Computed values

Within PET-OMat-S (machine-learned potential), Ba2V3O9 (P21, No. 4) is found to have a wavenumber of the lowest-lying optical phonon at the Brillouin zone centre (negative if imaginary) of 55.03 cm-1.
Within HISS, Hf2V2CN2 (Imm2, No. 44) is found to have a calculated bandgap of 0.00 eV.